First-principles data

| formula | space group | case | method | remark | result | experimental value |
|---|---|---|---|---|---|---|
| NiCoAs₂ | #164 | (11-20) face, 7.2 Å slab | PBE | - | DOS near EF (about ±0.2 eV) 0.625 states/eV per atom | - |
| SnTiSe₄ | #10 | two-dimensional structure, 1-layer slab | LDA | doubtful: it includes the strain energy of another functional's geometry | ΔHf -0.61 eV/atom | - |
| ordered Sn₀.₅Ge₀.₅O₂ | #113 | (001) face, 6.1 Å slab | PBE | doubtful: it includes the strain energy of another functional's geometry | γ_surf 1.00 J/m² | - |
| Pb4SnSeTe4 | R3m | (11-20) surface, 6.9 Å film | PBE | - | γ_surf 0.35 J/m² | - |
| ordered TiSi₀.₅Ge₀.₅ | #47 | - | PBEsol | - | unit-cell parameter a 3.630 Å; lattice parameter b 3.770 Å; cell parameter along the c axis 4.349 Å | - |
| rutile VO₂ | #136 | (100) face, 4.6 Å slab | PET-OMAD-S (machine-learned potential) | - | γ_surf 0.86 J/m² | - |
| bcc Fe | #229 | - | PBEsol | - | DOS near EF (about ±0.4 eV) 0.937 states/eV per atom; DOS spin polarization near EF 35.02 %; largest local magnetic moment (spin contribution) 2.102 μB | ordered moment 2.18 μB (for Fe, net of 3d and 4s parts, neutron diffraction) |
| SbInSeTe₂ | - | neutral Te-on-Se antisite defect in a sheet, 35 atoms/cell | optB88-vdW | doubtful | ionization potential (IP) 4.84 eV | - |
| D019 GaFe₃ | - | (0001) face, 6.2 Å slab | PBEsol | - | mean nearest-neighbour (NN) spacing 2.478 Å; film thickness (nucleus to nucleus) 4.525 Å; minimum nearest-neighbour distance 2.457 Å | - |
| MgSiN₂ | #160 | (11-20) face, 6.2 Å slab | PBEsol | - | electron affinity 3.26 eV | - |
| GeSi2N4 | Pm | neutral Ge vacancy (site 2 of 2), 42-atom cell | r²SCAN | - | total magnetization of the cell 4 μB; largest local magnetic moment (spin contribution) 0.659 μB | - |
| Ga3Al2As4Sb | R3m | - | PBEsol | - | frequency of the lowest Γ-point optical mode (negative values denote imaginary frequencies) 41.18 cm⁻¹ | - |
| scheelite-type LuVO4 | I41/a | (001) surface, 8.2 Å film | PBEsol | - | γ_surf 0.77 J/m² | - |
| ordered Hf₀.₅Ti₀.₅S₂ | #164 | Nb dopant on a Ti site, substitution level 1/4 | r2SCAN+D3(BJ) | - | unit-cell parameter a 3.517 Å; cell parameter along the c axis 11.59 Å; average bond length at the dopant site (6 nearest neighbors) 2.479 Å; lattice volume change on a per-atom basis 0.089 % | - |
| SnCuAgNi₄Sb | #119 | - | PBEsol | - | cell volume per atom 13.5 A^3/atom | - |
| CuTi2S4 | I41/amd | Zn substituting for Cu, 1 in 4 | PET-OMat-S (machine-learned potential) | - | substitutional energy -0.32 eV | - |
| HfO₂ | #29 | (100) face, 7.9 Å slab | HSE06@PBE | - | ionization potential (IP) 8.32 eV | - |
| BiCo | #194 | neutral Bi-site vacancy, 32-site supercell, μ_Co at the Co-rich limit | PBEsol | - | E_form 3.33 eV | - |
| GaTe | - | neutral Ga-on-Te antisite in a sheet, 36-atom cell | WC | doubtful | E_vac − EF 4.63 eV | - |
| ordered Cd₀.₅Zn₀.₅Te | #160 | (11-20) face, 9.0 Å slab | r2SCAN+D3(BJ) | - | electron affinity 3.62 eV | - |
| SnSSe | P63mc | sheet, 4 layers | MS2 | - | theoretical smallest valence-to-conduction band gap at the same k-point 1.053 eV | - |
| NiAs-type ZrTe | - | I dopant on a Te site, substitution level 1/18 | PBEsol | doubtful: it includes the strain energy of another functional's geometry | substitutional energy 0.91 eV | - |
| ZnSiN₂ | #156 | (11-20) face, 6.1 Å slab | PBEsol | - | electron affinity 4.10 eV | - |
| HfSi | #194 | (10-10) face, 6.4 Å slab | PW91 | - | γ_surf 1.40 J/m² | - |
| ordered Si₀.₅Ge₀.₅ | #166 | (10-10) face, film thickness: 5.7 Å, termination: H | MACE-MPA-0 (machine-learned potential) | - | surface energy referenced to the bulk and molecular H₂ 0.312 J/m² | - |
| Al₂CO | #187 | (11-20) face, 5.2 Å slab | optB88-vdW | - | theoretical smallest valence-to-conduction band gap at the same k-point 2.389 eV | - |
| Si2C3 | I-4m2 | F substituting for C (site 4 of 4), 1 in 30 | PBEsol | doubtful: it includes the strain energy of another functional's geometry | substitutional energy 0.82 eV | - |
| ordered Si₀.₅Sn₀.₅ | #8 | (010) face, film thickness: 6.3 Å, termination: H | PET-MAD-S 1.6 (machine-learned potential) | - | surface energy referenced to the bulk and molecular H₂ 0.346 J/m² | - |
| hexagonal WN | #187 | neutral O interstitial, 36 atoms/cell | PBEsol | - | DOS near EF (about ±0.4 eV) 0.430 states/eV per atom | - |
| InTlTe₅ | #82 | - | MACE-MPA-0 (machine-learned potential) | - | transverse wave speed cT in a polycrystalline solid 1.105 km/s; Debye temperature from elastic constants 110.7 K | - |
| ordered In₀.₅Ga₀.₅Sb | #8 | - | PBEsol+D3(BJ) | - | theoretical VBM–CBM gap 0.00 eV | In0.5Ga0.5Sb (alloy, F-43m): band gap 0.34 eV |
| C49-TiSi₂ | - | Ta dopant on a Ti site, substitution level 1/10 | MACE-MPA-0 (machine-learned potential) | - | substitutional energy 0.51 eV | - |